Simulation summary

Calculations on the (010) surface of Ag3MnF7 (space group Cm) (10.6 Å film) with r²SCAN (remark: doubtful: it includes the strain energy of another functional's geometry) yield a surface energy of 0.38 J/m2. Calculations on a Cu-on-Zn substitution (next to 4 S) in Mg2Zn2S3Se (space group No. 160) (1/8 substitution) with HSE06 (remark: doubtful: it includes the strain energy of another functional's geometry) yield a substitution energy of 2.01 eV. With PBEsol, we obtain for a (10-10) slab of RhSn (space group No. 194) (10.1 Å slab) a work function of 4.28 eV. With HSE06, we obtain for a Zn-on-Sn substitution (site 1 of 2) in AuAg12Sn3 (space group No. 38) (1/6 substitution) a density of states within about 0.4 eV of the Fermi level of 0.259 states/eV per atom. Calculations on a neutral In self-interstitial in ZrPtIn5 (space group No. 123) (pure-element reservoirs, 28-atom supercell) with PET-OMat-S (machine-learned potential) yield a defect formation energy of 2.22 eV. Calculations on ZrS2I2 (space group P-1) with HSE03 yield a calculated widest gap near the Fermi level of 1.847 eV and a calculated gap between filled and empty levels of 1.847 eV. With HISS, we obtain for a (0001) slab of ScTi3In3 (space group No. 176) (9.4 Å slab) (remark: doubtful: it includes the strain energy of another functional's geometry) a surface energy of 1.25 J/m2. With PET-OMat-S (machine-learned potential), we obtain for a Fe-on-Al substitution (5-fold site) in La2CuGa4Al3 (space group No. 21) (1/9 substitution) a substitution energy of 0.38 eV.